DFT results

DFT-r2SCAN gives AuGe (Fddd) a volume of 19.0 A^3/atom. DFT-r2SCAN predicts that CaAg2Ga3 (P6/mmm) has an avg. Bader vol. (Ca) of 14.6 Å^3, an avg. Bader vol. (Ag) of 20.5 Å^3 and an avg. Bader vol. (Ga) of 19.7 Å^3.